Calculated properties

crystal, space group, theory, remark, E_f [eV atom⁻¹], experimental value
Cd3Hg5S6Se2, P3m1, r²SCAN, -, -0.44, -
GaNaO4Zn2, I-42m, GGA-PBEsol, -, -1.68, -
lanthanum aluminum oxide, P21/m, vdW-DF-C09, doubtful: it includes the strain energy of another functional's geometry, -3.42, "LaAlO3 (perovskite, R-3c): formation enthalpy = -1801.6 kJ/mol (298 K)"
FePtRe, P3m1, GGA-PBEsol, not the ground state, 0.03, -
SSe5W2Zr, P3m1, rVV10, -, -0.60, -
CdPd2V, P4/mmm, optB86b-vdW, doubtful: it includes the strain energy of another functional's geometry, -0.27, -
NaLiSn2Br6, R3, LDA, doubtful: it includes the strain energy of another functional's geometry, -1.32, -
CN3Nb4, Pmm2, HSE, doubtful: it includes the strain energy of another functional's geometry, -1.04, -
triclinic bismuth orthoniobate, -, LDA, doubtful: it includes the strain energy of another functional's geometry, -2.40, -
Na2CaPbBr6, R3, SCAN, doubtful: it includes the strain energy of another functional's geometry, -1.80, -
InN6Sc3Y2, Pmmm, r²SCAN, -, -1.70, -
Br3ClIn2Se, Fmm2, HSE, -, -0.50, -
Ge5Si3C6, Cm, r²SCAN, -, 0.44, -
PbLaO2F, P21/m, r²SCAN, -, -2.94, -
MgSe5Zn4, I-4m2, GGA-PBEsol, -, -0.77, -
Mg3Si2Sr, Pn-3m, HSE, doubtful: it includes the strain energy of another functional's geometry, -0.05, -